First-principles data

| Compound | Space group | Case | Theory | Result | experimental value |
|---|---|---|---|---|---|
| ReCoOsIr5 | P4/nmm | - | r2SCAN | theoretical density 20.83 g/cc; atomisation energy per atom 7.03 eV/atom; density of states at the Fermi level 0.782 per eV per atom | - |
| rhombohedral gallium vanadium molybdenum oxide GaVMo2O6 | #148 | - | r2SCAN+U | theoretical density 6.21 g/cc; energy relative to competing phases 7 meV per atom | - |
| orthorhombic Mn(NH2)2 | #72 | - | r2SCAN | theoretical density 2.14 g/cc; energy relative to competing phases 34 meV per atom; atomisation energy per atom 3.53 eV/atom | - |
| rhombohedral platinum boride Pt3B2 | #167 | - | r2SCAN | theoretical density 16.41 g/cc; atomisation energy per atom 6.13 eV/atom; density of states at the Fermi level 0.13 per eV per atom | - |
| orthorhombic GeP (germanium phosphide) | #65 | - | r2SCAN+D4 | theoretical density 4.80 g/cc; density of states at the Fermi level 0.317 per eV per atom | GeP (tetragonal high-pressure phase (distorted NaCl), quenched, I4mm): density 4.9 g/cm³ (X-ray density) |
| Rb2NiCl6 | Fm-3m | - | r2SCAN+rVV10 | theoretical density 3.26 g/cc; energy relative to competing phases -10 meV per atom; atomisation energy per atom 3.11 eV/atom | - |
| monoclinic Cs3NiO2(O2) | #11 | - | r2SCAN+U | theoretical density 4.46 g/cc; energy relative to competing phases 68 meV per atom; density of states at the Fermi level 0.57 per eV per atom | - |
| orthorhombic actinium cadmium indium oxide AcCdInO4 | #62 | - | r2SCAN | theoretical density 8.54 g/cc; energy relative to competing phases 127 meV per atom; atomisation energy per atom 4.85 eV/atom | - |
| orthorhombic nickel zinc germanide NiZnGe | #62 | - | r2SCAN | theoretical density 7.64 g/cc; energy relative to competing phases 19 meV per atom; atomisation energy per atom 3.53 eV/atom; density of states at the Fermi level 0.40 per eV per atom | - |
| orthorhombic LiSbS2 | #25 | - | r2SCAN | theoretical density 3.49 g/cc; atomisation energy per atom 3.22 eV/atom | - |
| trigonal Yb2O2S (ytterbium oxysulfide) | #164 | - | r2SCAN | theoretical density 8.75 g/cc; energy relative to competing phases -67 meV per atom; atomisation energy per atom 5.61 eV/atom | density 8.69 g/cm³ (X-ray) |
| collapsed tetragonal CaFe2As2 | I4/mmm | no spin | r2SCAN | theoretical density 6.19 g/cc; atomisation energy per atom 3.82 eV/atom; density of states at the Fermi level 0.40 per eV per atom | - |
| tetragonal PaGa2 intermetallic | #141 | - | r2SCAN | theoretical density 9.80 g/cc; energy relative to competing phases 29 meV per atom; atomisation energy per atom 4.41 eV/atom; density of states at the Fermi level 0.77 per eV per atom | - |
| monoclinic Li2Pd3As2O12 | #10 | - | r2SCAN | theoretical density 5.10 g/cc; energy relative to competing phases 41 meV per atom; atomisation energy per atom 3.98 eV/atom | - |
| orthorhombic Rh2S3 (rhodium(III) sulfide) | #60 | - | r2SCAN | theoretical density 6.37 g/cc; atomisation energy per atom 4.57 eV/atom | density 6.4 g/cm³ (orthorhombic), cohesive energy 4.61 eV per atom |
| trigonal aluminum iridium oxide Al2IrO6 | #162 | - | r2SCAN | theoretical density 6.85 g/cc; atomisation energy per atom 5.56 eV/atom; density of states at the Fermi level 0.11 per eV per atom | - |